Compound & Space group & Case & Method & Remark & Result \\
\hline
α-quartz silica & P3221, No. 154 & oxygen-site nitrogen complexed with the hydrogen interstitial, -1 charge state, S = 1/2, symmetry close to C1 & DD-PBE0 on HSE06 geometries & this charge is never the stable one & total spin-up minus spin-down population of the H atoms 0.29 electrons; total spin-up minus spin-down population of the N atoms 0.09 electrons; total spin-up minus spin-down population of the O atoms 0.31 electrons; total spin-up minus spin-down population of the Si atoms 0.32 electrons \\
amorphous InGaZnO4 of low density (5.53 g/cm³) & - & O atom (bonded to 2 In and 1 Zn; 2.72 Å from the defect) at interstitial H (charge +1; as a hydroxyl; nearest metals In at 2.6 Å, In at 2.6 Å, In at 2.7 Å, Ga at 2.8 Å and Ga at 2.8 Å) & r2SCAN meta-GGA & such values missed their lab check; a learned potential made the glass; includes a lasting rearrangement of the glass & C_Q(¹⁷O) 5.17 MHz; quadrupolar asymmetry 0.55 \\